First-principles data

When a vanadium-for-dysprosium substitution in C-type dysprosium oxide (Wyckoff position 24d, coordinated by 6 O at an average distance of 2.28 Å) is calculated with HSE06 hybrid DFT, the closest vanadium–oxygen distance, charge state +2 is 1.75 angstrom, the vanadium displacement from the lattice site in the +2 charge state is 0.22 angstrom, the closest vanadium–oxygen distance, charge state +1 is 1.86 angstrom, the vanadium displacement from the lattice site in the +1 charge state is 0.06 angstrom, the closest vanadium–oxygen distance, charge state 0 is 2.05 angstrom and the vanadium displacement from the lattice site in the 0 charge state is 0.02 angstrom. When a vanadium-for-barium substitution in rhombohedral barium titanate is calculated with DD-RSH-CAM (remark: this charge state isn't settled), the closest vanadium–oxygen distance, charge state 0 is 1.94 angstrom, the vanadium displacement from the lattice site in the 0 charge state is 1.12 angstrom, the closest vanadium–oxygen distance, charge state -3 is 2.04 angstrom and the vanadium displacement from the lattice site in the -3 charge state is 0.79 angstrom.